Calculated properties

| Formula | Space group | System | Theory | Remark | Result | expt. |
|---|---|---|---|---|---|---|
| BaAl2S4 | I422 | (100) surface, 3.8 Å film | HSEsol+SOC | doubtful: it includes the strain energy of another functional's geometry | surface energy γ 0.28 J/m2 | - |
| Ti₃Ir intermetallic | Fm-3m | (110) face, d_slab = 4.4 Å | r2SCAN+SOC | - | calculated bandgap 0.00 eV | bulk Ti3Ir (A15, Pm-3n): band gap 0 eV (a metal, no gap) |